{"formula": "Nb2Ru6B", "sg": "Fm-3m, #225", "case": "(110) face", "xc": "r2SCAN", "surface energy [J/m²]": 2.89}
{"formula": "CrB-type YGe", "sg": "Cmcm, #63", "case": "(010) face", "xc": "r2SCAN+rVV10", "surface energy [J/m²]": 1.19}
{"formula": "chalcopyrite ZnSnP2", "sg": "I-42d", "case": "(101) surface", "xc": "r2SCAN+rVV10", "surface energy [J/m²]": 0.94}
{"formula": "Sr6CdSn(BO3)6", "sg": "R-3, #148", "case": "(11-20) face", "xc": "r2SCAN", "surface energy [J/m²]": 0.96}
{"formula": "Nb3Al2C", "sg": "P4132", "case": "(310) surface", "xc": "r2SCAN", "surface energy [J/m²]": 2.57}
{"formula": "Ti5Si2C3", "sg": "R-3m", "case": "(01-18) surface", "xc": "r2SCAN", "surface energy [J/m²]": 2.34}
{"formula": "Hf4ZnN2", "sg": "Cmcm", "case": "(131) surface", "xc": "r2SCAN+rVV10", "surface energy [J/m²]": 2.42}
{"formula": "W5N6", "sg": "P6_3/mcm, #193", "case": "(11-20) face", "xc": "r2SCAN", "surface energy [J/m²]": 2.80}
{"formula": "Co2CuGe2", "sg": "P-6m2", "case": "(11-22) surface", "xc": "r2SCAN", "remark": "perhaps lowered by a distortion", "surface energy [J/m²]": 1.02}
{"formula": "ZrSnTe4", "sg": "Cmc2_1, #36", "case": "(010) face", "xc": "r2SCAN+rVV10", "surface energy [J/m²]": 0.18}
{"formula": "hexagonal La(OH)3", "case": "(10-11) face", "xc": "r2SCAN", "surface energy [J/m²]": 0.47}
{"formula": "CuBe2GaTe4", "sg": "I-4, #82", "case": "(100) face", "xc": "r2SCAN+rVV10", "surface energy [J/m²]": 0.86}